Simulation summary

Crystal & Space group & System & Theory & Work function [eV] \\
\hline
BiZr8(041) & Cmcm & - & DFT-r2SCAN & 3.44 \\
Ba3RuO6 & P21/c & (010) surface & DFT-r2SCAN & 4.74 \\